Cu3InO6 [R-3m] was studied in DFT-r2SCAN, where its D_calc equals 6.35 g/cm³, its E_hull (compound itself excluded from the hull) equals 128 meV per atom, its E_coh equals 3.92 eV/atom and its density of states at the Fermi level equals 0.24 per eV per atom.
cubic Mg3OSn [Pm-3m, #221] was studied in r2SCAN+rVV10, where its D_calc equals 4.24 g/cm³, its E_hull (compound itself excluded from the hull) equals 194 meV per atom, its E_coh equals 3.53 eV/atom and its density of states at the Fermi level equals 0.08 per eV per atom.
orthorhombic beryllium dihydride [Pnma, #62] was studied in DFT-r2SCAN, where its D_calc equals 0.63 g/cm³, its E_hull (compound itself excluded from the hull) equals 31 meV per atom and its E_coh equals 2.88 eV/atom. When BeH2 (amorphous) is measured, the density is 0.65 g/cm³ (298 K).
Within DFT-r2SCAN, monoclinic Au6Ti [C2/m, #12] is found to have a D_calc of 16.99 g/cm³, an E_hull (compound itself excluded from the hull) of 12 meV per atom, an E_coh of 3.81 eV/atom and a density of states at the Fermi level of 0.36 per eV per atom.
Within DFT-r2SCAN, WMo2N6 [P1] is found to have a D_calc of 5.89 g/cm³, an E_hull (compound itself excluded from the hull) of 98 meV per atom, an E_coh of 5.68 eV/atom and a density of states at the Fermi level of 0.11 per eV per atom.
Within r2SCAN+U, monoclinic CuO2V [C2/m, #12] is found to have a D_calc of 5.36 g/cm³ and an E_hull (compound itself excluded from the hull) of 36 meV per atom.
ScZr3N5 [P-1] was studied in DFT-r2SCAN, where its D_calc equals 5.46 g/cm³, its E_hull (compound itself excluded from the hull) equals 45 meV per atom and its E_coh equals 6.85 eV/atom.
Within DFT-r2SCAN, hexagonal MoN4Nb3 [P-6m2, #187] is found to have a D_calc of 8.39 g/cm³, an E_hull (compound itself excluded from the hull) of 25 meV per atom, an E_coh of 6.63 eV/atom and a density of states at the Fermi level of 0.36 per eV per atom.
Within DFT-r2SCAN, monoclinic AgNbO4 [P21/m, #11] is found to have a D_calc of 5.80 g/cm³, an E_hull (compound itself excluded from the hull) of 36 meV per atom and an E_coh of 5.16 eV/atom.
triclinic NiO5V2 [P-1, #2] was studied in r2SCAN+U, where its D_calc equals 4.49 g/cm³ and its E_hull (compound itself excluded from the hull) equals 10 meV per atom.
trigonal yttrium oxytelluride [P-3m1, #164] was studied in r2SCAN+rVV10, where its D_calc equals 5.96 g/cm³ and its E_coh equals 6.59 eV/atom.
tetragonal NiO5RhSc [I4/mmm, #139] was studied in r2SCAN+U, where its D_calc equals 4.64 g/cm³, its E_hull (compound itself excluded from the hull) equals 361 meV per atom and its density of states at the Fermi level equals 0.10 per eV per atom.
Within r2SCAN+U, CoInO3 [Pnma] (no spin) is found to have a D_calc of 7.52 g/cm³.
Within DFT-r2SCAN, tetragonal LiNb2Rh4Sb3TeV [P-42m, #111] is found to have a D_calc of 8.22 g/cm³, an E_hull (compound itself excluded from the hull) of 62 meV per atom, an E_coh of 4.84 eV/atom and a density of states at the Fermi level of 0.14 per eV per atom.
monoclinic FeN4Sr3Y [P21/m, #11] was studied in DFT-r2SCAN, where its D_calc equals 4.57 g/cm³, its E_hull (compound itself excluded from the hull) equals 180 meV per atom and its E_coh equals 4.58 eV/atom.
rhombohedral dibarium nitride [R-3m, #166] was studied in DFT-r2SCAN, where its D_calc equals 4.49 g/cm³, its E_coh equals 3.54 eV/atom and its density of states at the Fermi level equals 0.589 per eV per atom.
Within DFT-r2SCAN, Ca3La2As4 [Pnma] (no spin) is found to have a D_calc of 4.47 g/cm³ and an E_coh of 4.33 eV/atom.
SrMn2PtTe6 [C2/m] was studied in DFT-r2SCAN, where its D_calc equals 5.89 g/cm³, its E_hull (compound itself excluded from the hull) equals 138 meV per atom, its E_coh equals 3.40 eV/atom and its density of states at the Fermi level equals 0.40 per eV per atom.
Within DFT-r2SCAN, cubic InSnV6 [Pm-3, #200] is found to have a D_calc of 7.01 g/cm³, an E_hull (compound itself excluded from the hull) of 26 meV per atom, an E_coh of 4.28 eV/atom and a density of states at the Fermi level of 0.86 per eV per atom.
Within r2SCAN+rVV10, triclinic NO7Ta2 [P-1, #2] is found to have a D_calc of 6.09 g/cm³, an E_hull (compound itself excluded from the hull) of 38 meV per atom and an E_coh of 6.37 eV/atom.
Within DFT-r2SCAN, ScB [R-3m] is found to have a D_calc of 3.36 g/cm³, an E_hull (compound itself excluded from the hull) of 25 meV per atom, an E_coh of 5.76 eV/atom and a density of states at the Fermi level of 0.50 per eV per atom.
Within DFT-r2SCAN, orthorhombic niobium oxide phosphate [C2221, #20] is found to have a D_calc of 4.34 g/cm³ and an E_coh of 5.86 eV/atom.
Within DFT-r2SCAN, tetragonal Be4N4Zr [I4/m, #87] is found to have a D_calc of 4.28 g/cm³, an E_hull (compound itself excluded from the hull) of 149 meV per atom, an E_coh of 5.67 eV/atom and a density of states at the Fermi level of 0.02 per eV per atom.
hexagonal Mn3Nb3Si2Zn [P-6, #174] was studied in DFT-r2SCAN, where its D_calc equals 7.00 g/cm³, its E_coh equals 4.84 eV/atom and its density of states at the Fermi level equals 0.35 per eV per atom.